DFT-r2SCAN predicts that a Si–vacancy defect pair ($\mathrm{Si_{Ga}}$–$\mathrm{v_{Ga}}$) in hexagonal GaN (ground-state configuration in each charge state) (remark: the spin is unsure; not checked against measurements) has a relaxation volume of the defect with charge 0 of -3.5 Å³, a slope of the defect formation energy versus biaxial strain in the (001) plane (tensile positive) for charge state 0 of 38 meV/%, a strain sensitivity of the defect formation energy under [100] uniaxial tensile stress, signed minimum over orientations (q = 0) of -21 meV/% and a rate of change of the formation energy with uniaxial-stress tensile strain along [100], q = 0, highest value over orientations of 41 meV/%.
DFT-r2SCAN predicts that the Si→Mo substitution at the coincident-site-lattice interface of C54 TiSi$_{2}$(001) and cubic 3C-SiC(111) (Si-terminated) (replacing Si at a distance of 0.7 Å from the interface plane, one solute per 0.59 nm², 3:7 surface-cell ratio, relative rotation 10.7°, SiC under 1.6% and 1% strain, lattice constants a < b < c) (remark: not checked against measurements; an idealized interface, with no sites tried inside the SiC; the solute relaxes over 1 Å off that site) has a segregation energy relative to a substitutional site in bulk TiSi$_{2}$ (negative = favorable segregation) of -1.50 eV.
LAK on r2SCAN geometries gives an O atom (bonded to 3 In and 1 Zn; 3.97 Å from the defect) at an O vacancy with one H 3.6 Å away (charge -1; as H on metal; the missing O was bonded to 1 In and 3 Zn; the metals nearest to the vacant site are In at 2.0 Å, Zn at 2.1 Å, In at 2.4 Å, In at 2.6 Å and Zn at 3.1 Å) in amorphous In-Zn oxide (In:Zn = 1:1) (remark: such values missed their lab check; a learned potential made the glass; it may ionize in a larger cell; metals trap two of the electrons, and in HSE06 such forms are almost never as stable as charge +1) a ¹⁷O quadrupolar coupling constant C_Q of -2.08 MHz.
RPBE//r2SCAN+rVV10 gives the reaction O-H* + VCl4 → O-VCl3* + HCl (first ligand exchange) on (0001)-oriented α-Al$_{2}$O$_{3}$ with a hydroxylated surface, 15.3 bridge-bonded OH per nm² (1.37 nm² slab cell) (remark: r2SCAN+rVV10 missed its lab check on barriers; other bonds change too) an energy barrier measured from the adsorbed state of 1.51 eV, an energy of the transition state above the separated reactants of 1.23 eV and a ΔE‡_rev (adsorbed products) of 1.05 eV.
ωB97M-V//ωB97X-D3(BJ) gives the gas-phase ligand exchange SiH2I2 + SiCl(CH3)3 → SiH2ClI + SiI(CH3)3 an Eckart-barrier tunneling enhancement factor at the highest saddle point at 100 °C of 1, an Eckart-barrier tunneling enhancement factor at the highest saddle point at 200 °C of 1, an Eckart-barrier tunneling enhancement factor at the highest saddle point at 300 °C of 1 and an Eckart-barrier tunneling enhancement factor at the highest saddle point at 400 °C of 1.
DFT-PBEsol predicts that the band of the symmetric Si-O stretch of O bonded to two Si (mixed with the motion of the slab's own bonds; rock of CH2 bonded to C and Si; one mode per cell) at the reacting site before the step O-H* + O-Si(nPr)Cl2* → (O)2Si(nPr)Cl* + HCl (earlier: Si(nPr)Cl3 binds at O-H and loses Cl as HCl) on amorphous SiO2 with 4.1 OH per nm² (1.5 nm² cell) (remark: one small patch, and a learned potential made the glass) has an average length of the stretching bonds of 1.642 Å.
DD-r2SCAN gives a C–P defect pair ($\mathrm{C_{Si}}$–$\mathrm{P_{Si}}$) in 4H-SiC in P6$_{3}$mc (both on k sites of Si, spin moment 0 μB in charge state +1 and 1 μB in charge state 0) (remark: one charge is never the lowest (negative U); from an extrapolated curve; such barriers missed their lab check, and real ones can be far lower) a classical electron trapping barrier from configuration-coordinate potential energy curves, defect charge +1 before capture of 0.19 eV, a Marcus activation energy for electron capture by the defect in charge state +1 of 0.09 eV and an activation barrier for capture of a hole at charge 0, Marcus model of 0.71 eV.
r2SCAN with half a core hole gives an O atom (neighbours In at 2.05 Å (which has 5 O), In at 2.08 Å (6 O), In at 2.13 Å (6 O)) in a-InGaZnO (In:Ga:Zn = 2:3:1) (quenched, defect-free, sample ID 5, 1 eV broadening applied, energy calibrant: measured ZnO peak) (remark: not checked against measurements; a learned potential made the glass) an O K-edge σ$_{abs}$ at peak 1 of 2 of 1.09 Mb and a σ$_{abs}$ at O K-edge peak 2 of 2 of 1.06 Mb.